DFT results

monoclinic zirconium oxide, hafnium–titanium complex (Hf_Zr–Ti_Zr), charge -1, spin 1/2, about C1 symmetry, nucleus: Zr with 7 O at 2.06 to 2.29 Å, 3.43 Å from the atom with the most spin
functional: DD-PBE0 on HSE06 geometries
remark: hardly checked against measurements for such a metal; the isotropic part is numerically unsure by about 3 MHz; the isotropic part lacks core polarization
⁹¹Zr isotropic hyperfine coupling constant: -4.61 MHz